Simulation summary

Q: What does r²SCAN give for Bi₂CoFeO₆ (space group R3)?
A: The mass density is 8.91 g/cm³, the energy relative to competing phases is 46 meV atom⁻¹ and the cohesion energy is 4.45 eV atom⁻¹.

Task: estimate the r²SCAN result for NaNbS₂ (space group P6₃/mmc).
Answer: net magnetization 0.00 Bohr magnetons per atom

Task: estimate the r²SCAN result for the (20-21) surface of AlTi3N2 (space group P63/mmc).
Answer: surface formation energy 1.91 J m-2

Q: What does r²SCAN give for Ca3AlAs3 (space group Pnma)?
A: The compression modulus is 50 GPa.

Task: estimate the RPBE result for a (011)-oriented KAg₅Cd₇ surface (space group Imm2) (remark: relaxed again to a volume 10% larger than its try's).
Answer: ΔE_ads(CO) at the RPBE level -0.12 eV

Q: What does HSE give for K3BrCl2 (space group P-3m1)?
A: The computed smallest direct band-gap energy Eg,dir is 5.80 eV.

Task: estimate the HSE06+D3 result for SrGeSe₂ (space group Pmc2₁).
Answer: formation enthalpy -1.31 eV atom⁻¹

Q: What does GGA-PBEsol give for PrPa15N16 (space group Im-3m)?
A: The formation enthalpy is -1.73 eV atom⁻¹.

Q: What does r²SCAN give for LaTa₇O₁₉ (space group P6̄c2)?
A: The depth of the electron polaron state below the conduction band minimum is 0.68 eV and the self-trapping energy EST for electrons is 0.21 eV.

Q: What does HSE give for YAg₁₆In₇B₈S₃₂ (space group I4̄)?
A: The computed E_gap is 2.20 eV.

Task: estimate the the study of a defect (r2SCAN, against HSE06's band edges) result for a Sb-for-Si substitution in Zn₂SiO₄-IV.
Answer: defect formation enthalpy at mid-gap EF under the growth conditions most favourable to the defect 1.06 eV

Task: estimate the PBE0 result for Pb₁₅CrS₄₈ (space group Cm).
Answer: Eg (PBE0) 1.75 eV

Task: estimate the r²SCAN result for a (015)-oriented Fe₄Ni₅Zn surface (space group Pmmm).
Answer: surface formation energy 2.15 J m-2

Task: estimate the r²SCAN result for a neutral Fe-site vacancy in FeIr (space group Pm3̄m).
Answer: change in net magnetic moment per vacancy 4.86 Bohr magnetons

Task: estimate the r²SCAN result for a neutral N vacancy in BeThN (space group Cmcm).
Answer: change in net magnetic moment per vacancy 0.00 Bohr magnetons

Q: What does r²SCAN give for GdRhTe (space group Pnma) (remark: the magnetic order is undecided)?
A: The net magnetization is 2.34 Bohr magnetons per atom.